DFT results

Within r2SCAN-D4//ωB97X-D3(BJ), the gas-phase ligand exchange HfCl4 + SiH2I2 → HfCl3I + SiH2ClI (remark: not checked against measurements) is found to have a ΔrH(298 K) of 3.7 kJ mol⁻¹.
Within PW6B95-D3(BJ)//ωB97X-D3(BJ), the gas-phase protolysis Pt(MeCp)(CH3)3 + HCOOH → Pt(HCOO)(CH3)3 + MeCpH (MeCpH: 1-methylcyclopentadiene) (remark: the same calculation in ωB97M-V missed its lab check on transition metals' reaction enthalpies) is found to have a ΔrH(298 K) of 52.8 kJ mol⁻¹.
the gas-phase reaction GeH3(NHMe) → GeH4 + HN=CH2 was studied in ωB97M-V//PBE0-D3(BJ) (remark: not checked against measurements), where its ΔH_rxn at 298 K equals 99.3 kJ mol⁻¹, its ΔGr at 298 K and 1 bar equals 61 kJ mol⁻¹, its ΔGr at 500 K and 1 bar equals 35 kJ mol⁻¹ and its ΔGr at 700 K and 1 bar equals 9 kJ mol⁻¹.
the exchange reaction ZrF4(g) + Si2H6(g) → ZrHF3(g) + SiH3SiH2F(g) was studied in ωB97M-V//ωB97X-D3(BJ) (remark: not checked against measurements), where its ΔrH(298 K) equals 100.6 kJ mol⁻¹, its reaction free energy ΔG at 100 °C and 1 bar equals 90.7 kJ mol⁻¹, its reaction free energy ΔG at 200 °C and 1 bar equals 88.2 kJ mol⁻¹, its reaction free energy ΔG at 300 °C and 1 bar equals 85.7 kJ mol⁻¹ and its reaction free energy ΔG at 400 °C and 1 bar equals 83.3 kJ mol⁻¹.